| formula | case | theory | remark | result |
|---|---|---|---|---|
| breaking of the Si-O bond in a cluster model of SiO<sub>2</sub>, SiF<sub>3</sub>-OSi(OH)<sub>3</sub>, on reaction with OH⁻ in the aqueous phase | plus 4 explicit H2O, etchant conc. 1 M, proceeding associatively | ωB97M-V/C-PCM//B3LYP-D4 | this method missed its lab check | Gibbs energy change ΔG for forming the prereaction complex from the separated reactants at 25 °C -31.9 kJ/mol; Gibbs free energy of the first intermediate (adduct) relative to the separated reactants at 25 °C -33.5 kJ/mol; Gibbs free energy of TS2 (2 H transfers) relative to the separated reactants at 25 °C -32.1 kJ/mol; Gibbs free energy of the second intermediate (adduct) relative to the separated reactants at 25 °C -91.3 kJ/mol; ΔG(isolated reactants → TS3) at 25 °C with the Si-O bond forming in TS3 -56.4 kJ/mol; relative Gibbs energy of intermediate 3 (adduct, 25 °C, separated reactants = 0) -66.0 kJ/mol |
| the aqueous cleavage of the Zn-O bond of Zn(OH)(H2O)2-OGa(OH)2(H2O) (a cluster model of an oxide of In, Ga, Zn or Sn, such as IGZO or ITO) by H3PO4 | 3 further explicit waters, etchant at 1 mol/L, a path on which the metal first binds the new group | ωB97M-V/C-PCM//B3LYP-D4 | this method missed its lab check; includes the metal's uptake of water; the metal may hold too few waters; forms with a further bridge, which can be much lower, were left out | Gibbs energy change ΔG for forming the prereaction complex from the separated reactants at 25 °C -61.8 kJ/mol; G(TS1) − G(separated reactants) for Zn–O formation at 25 °C -53.5 kJ/mol; ΔG(separated reactants → intermediate) at 25 °C, with the bond still intact and a new ligand other than water on the metal -87.1 kJ/mol; relative Gibbs energy of the post-reaction complex (25 °C, separated reactants as zero) -76.9 kJ/mol |
| aqueous cleavage of the Si-C bond of Si(OH)2F-CH2SiH3 (a cluster model of SiC or SiCO) by OH⁻ with N(CH3)4⁺ | 3 additional explicit water molecules, 1 M preassociated etchant, associative pathway | LC-ωPBE-D3(BJ)/SMD//B3LYP-D4 | this method missed its lab check | Gibbs energy change ΔG for forming the prereaction complex from the separated reactants at 25 °C -25.5 kJ/mol; G(TS1) − G(separated reactants) for Si–O formation at 25 °C 34.1 kJ/mol; Gibbs free energy of the intermediate (adduct) relative to the separated reactants at 25 °C 0.4 kJ/mol; Gibbs free energy change ΔG on going from the separated reactants to the second TS (Si–C scission and hydrogen transfer) at 25 °C 102.8 kJ/mol; relative Gibbs energy of the post-reaction complex (25 °C, separated reactants as zero) -92.2 kJ/mol |
| Hf-N bond-breaking reaction in wet etching of an oxidized hafnium nitride surface (modeled as the cluster Hf(OH)<sub>3</sub>-NH<sub>2</sub>) by aqueous OH⁻ | 3 extra explicit H2O, [etchant] = 1 M, hydrolysis pathway | r2SCAN-D4/SMD//B3LYP-D4 | this method missed its lab check; includes the metal's uptake of water; the metal may hold too few waters | Gibbs energy change ΔG for forming the prereaction complex from the separated reactants at 25 °C -143.2 kJ/mol; Gibbs free energy of activation for Hf–N bond cleavage at 25 °C relative to the separated reactants -100.1 kJ/mol; relative Gibbs energy of the post-reaction complex (25 °C, separated reactants as zero) -131.7 kJ/mol |